First-principles data

Crystal  System  Method  Remark  Result
a-Al₂O₃ surface, OH coverage 7.2 nm⁻²  etch step *Al + *OH + HF(g) + NH3(g) → *Al-F + H2O(g) + NH3(g) (HF turning OH into H2O, with NH3 as the proton's relay), surface area of 1.11 nm² per cell  r2SCAN+rVV10  one patch of a glass that a learned potential made; the surface is metastable, as it has a lower form  d(Al–F) of the new bond in the product 1.66 Å
low quartz (SiO₂)  point defect Sn_Si, Δμ_i = 0 for all elements, relative to the elemental phases  r2SCAN with HSE06 band edges  not converged with the cell's size; not checked against measurements  E_form (E_F at midgap) 5.07 eV; stable charge state q at midgap E_F 0.00 e